Computed values

r2SCAN fit to orders predicts that NaMn2CuAs2 [I4_1md] (transition: Néel) has a T_N^MF (total-energy mapping) of 1279 K and a θ_CW (fit to energies of magnetic configurations) of -2001 K.

r2SCAN+U fit to orders, mean field gives Sr2FeSbO6 [I4/m] (transition: Néel) a T_N^MF (total-energy mapping) of 93 K.

r2SCAN+U fit to orders, mean field predicts that SrNi2F6 [I-42m] (transition: Néel) has a T_N^MF (total-energy mapping) of 236 K.

r2SCAN+U fit to orders, mean field gives Cs2MnBrCl4 [P4/mmm] (transition: Néel) a T_N^MF (total-energy mapping) of 214 K.

r2SCAN+U+rVV10 fit to orders, mean field gives Tl3Fe2Cl9 [P-3m1] (transition: Néel) a T_N^MF (total-energy mapping) of 289 K.